Computed values

When a surface In atom (bonded to 3 P, and to C of the adsorbate; level with the adsorbate-free surface's top heavy atom) beside the adsorbed product of the step AlMe3 → AlMe2* + Me* on clean InP(110) (coverage 0.68 × 10¹⁴ cm⁻²) is calculated with PBEsol ΔSCF on r2SCAN+rVV10 geometries (remark: its lab check passed, but had no case like this; the product may have lower forms), the E$_{B}$(In 3d5/2) − E$_{B}$(substrate In 3d5/2) is -0.27 eV.